{"compound": "amorphous InGaZnO4 (cooled at 270 K/ps)", "system": "O atom (bonded to 3 Ga; 2.75 Å from the defect) at interstitial H (charge +1; as a hydroxyl; nearest metals Zn at 2.6 Å, In at 2.6 Å, In at 2.7 Å, Ga at 3.4 Å and Ga at 3.4 Å)", "method": "LAK on r2SCAN geometries", "remark": "such values missed their lab check; a learned potential made the glass", "C_Q(¹⁷O) [MHz]": 3.80}
{"compound": "amorphous Ga-Zn oxide (Ga:Zn = 2:1)", "system": "O atom (neighbours Ga at 1.84 Å (which has 4 O), Ga at 1.84 Å (3 O), Zn at 1.96 Å (4 O); 2.39 Å from the defect) at an O vacancy holding one H (charge -1; as H on metal; the missing O was bonded to 3 Ga; nearest metals Ga at 1.8 Å, Ga at 2.4 Å, Ga at 2.5 Å, Ga at 2.6 Å and Zn at 3.0 Å)", "method": "r2SCAN", "remark": "such values missed their lab check; a learned potential made the glass; metals trap two of the electrons, and in HSE06 such forms are almost never as stable as charge +1", "C_Q(¹⁷O) [MHz]": 5.38, "η (EFG)": 0.42}
{"compound": "amorphous In-Ga-Zn oxide (In:Ga:Zn = 2:1:1)", "system": "O atom (bonded to 3 In; 3.43 Å from the defect) at an O vacancy holding two H (charge 0; as two H on metals; the missing O was bonded to 2 In and 2 Zn; nearest metals Zn at 2.0 Å, In at 2.1 Å, In at 2.2 Å, Zn at 2.5 Å and Zn at 3.4 Å)", "method": "HSE06 on r2SCAN geometries", "remark": "such values missed their lab check; a learned potential made the glass", "C_Q(¹⁷O) [MHz]": 4.37}
{"compound": "Ga2O3 (amorphous)", "system": "O atom (bonded to 3 Ga at 1.81 to 1.92 Å), defect-free, melt-quenched sample 3", "method": "r2SCAN", "remark": "such values missed their lab check; a learned potential made the glass", "C_Q(¹⁷O) [MHz]": 4.37, "η (EFG)": 0.23}
{"compound": "non-crystalline In–Ga–Zn oxide with [In]:[Ga]:[Zn] = 3:1:1", "system": "O atom (bonded to 2 In, 1 Ga and 1 Zn at 2.05 to 2.12 Å), defect-free, melt-quenched sample 3", "method": "r2SCAN", "remark": "such values missed their lab check; a learned potential made the glass", "C_Q(¹⁷O) [MHz]": 1.90, "η (EFG)": 0.78}
{"compound": "amorphous In-Ga mixed oxide with a molar In-to-Ga ratio of 2:1", "system": "O atom (bonded to 3 In and 1 Ga; 3.16 Å from the defect) at interstitial H (charge -1; as H on metal; nearest metals In at 1.9 Å, Ga at 2.4 Å, In at 2.6 Å, Ga at 2.9 Å and In at 3.0 Å)", "method": "HSE06 on r2SCAN geometries", "remark": "such values missed their lab check; a learned potential made the glass; usually not the lowest form at this charge", "C_Q(¹⁷O) [MHz]": -3.95}
{"compound": "non-crystalline In–Ga–Zn oxide with [In]:[Ga]:[Zn] = 2:2:1", "system": "O atom (bonded to 2 In and 1 Ga; to 3 In and 1 Ga without the defect; 3.47 Å from the defect) at interstitial H (charge +1; as a hydroxyl; nearest metals In at 2.6 Å, In at 2.8 Å, In at 2.9 Å, In at 3.0 Å and Ga at 3.1 Å)", "method": "r2SCAN", "remark": "such values missed their lab check; a learned potential made the glass", "C_Q(¹⁷O) [MHz]": 4.81, "η (EFG)": 0.46}
{"compound": "non-crystalline In–Ga–Zn oxide with [In]:[Ga]:[Zn] = 4:2:3", "system": "O atom (bonded to 2 In and 1 Ga; 2.80 Å from the defect) at interstitial H (charge +1; as a hydroxyl; nearest metals Zn at 2.4 Å, Zn at 2.5 Å, Zn at 2.6 Å, In at 2.8 Å and In at 3.6 Å)", "method": "LAK on r2SCAN geometries", "remark": "such values missed their lab check; a learned potential made the glass; includes a lasting rearrangement of the glass", "C_Q(¹⁷O) [MHz]": 5.26}